* In3Sr7O2 (No. 139): r²SCAN ρ_calc 4.31 g/cm^3, energy relative to the most stable decomposition products 80 meV/atom, energy of cohesion 3.35 eV/atom, density of states at the Fermi level 0.58 per eV per atom
* TcAl2Cl6 (No. 225): r²SCAN ρ_calc 2.64 g/cm^3, energy relative to the most stable decomposition products 862 meV/atom, energy of cohesion 3.08 eV/atom
* Mo4InO6 (No. 127): r2SCAN+U ρ_calc 6.81 g/cm^3, energy relative to the most stable decomposition products 279 meV/atom, density of states at the Fermi level 0.14 per eV per atom
* BiS2 (No. 12): r2SCAN+rVV10 ρ_calc 6.29 g/cm^3, energy relative to the most stable decomposition products 11 meV/atom, energy of cohesion 3.27 eV/atom
* Hf5Zn2N3 (No. 166): r²SCAN ρ_calc 12.04 g/cm^3, energy relative to the most stable decomposition products 99 meV/atom, energy of cohesion 6.16 eV/atom, density of states at the Fermi level 0.44 per eV per atom
* Mg2SrSb2 (No. 164): r²SCAN ρ_calc 4.15 g/cm^3, energy relative to the most stable decomposition products -119 meV/atom, energy of cohesion 3.00 eV/atom [measured: density 4.2 g/cm³ (Al2CaSi2 type, X-ray density)]
* Th3PN3 (No. 160): r²SCAN ρ_calc 9.51 g/cm^3, energy relative to the most stable decomposition products -4 meV/atom, energy of cohesion 6.93 eV/atom
* RuAsTe (No. 14): r2SCAN+rVV10 ρ_calc 8.52 g/cm^3, energy relative to the most stable decomposition products -51 meV/atom, energy of cohesion 4.58 eV/atom [measured: density 8.58 g/cm³ (arsenopyrite type, 298 K, X-ray density)]
* Ga3MgY (No. 63): r²SCAN ρ_calc 5.20 g/cm^3, energy relative to the most stable decomposition products 6 meV/atom, energy of cohesion 3.40 eV/atom, density of states at the Fermi level 0.37 per eV per atom
* icosahedral boron arsenide (B6As): r²SCAN ρ_calc 3.60 g/cm^3, energy relative to the most stable decomposition products -180 meV/atom, energy of cohesion 5.93 eV/atom [measured: density 3.58 g/cm³ (rhombohedral)]
* In4Se3S (R3m): r2SCAN+rVV10 ρ_calc 5.28 g/cm^3, energy relative to the most stable decomposition products 8 meV/atom, energy of cohesion 3.38 eV/atom
* SnCu2BaS4 (No. 152): r²SCAN ρ_calc 4.58 g/cm^3, energy relative to the most stable decomposition products -14 meV/atom, energy of cohesion 4.08 eV/atom [measured: SnCu2BaS4 (trigonal, P31): density 4.574 g/cm³ (single crystal, calculated from X-ray cell)]
* Sn3NaSe4 (No. 139): r2SCAN+rVV10 ρ_calc 5.70 g/cm^3, energy relative to the most stable decomposition products 19 meV/atom, energy of cohesion 3.43 eV/atom, density of states at the Fermi level 0.35 per eV per atom
* Au5Pd5Mn2 (No. 12): r²SCAN ρ_calc 14.10 g/cm^3, energy relative to the most stable decomposition products 9 meV/atom, energy of cohesion 3.95 eV/atom, density of states at the Fermi level 0.29 per eV per atom
* ZnZr3S (No. 63): r²SCAN ρ_calc 6.26 g/cm^3, energy relative to the most stable decomposition products 8 meV/atom, energy of cohesion 5.18 eV/atom, density of states at the Fermi level 0.86 per eV per atom
* Al2CTe (No. 122): r2SCAN+rVV10 ρ_calc 4.33 g/cm^3, energy relative to the most stable decomposition products 89 meV/atom, energy of cohesion 4.69 eV/atom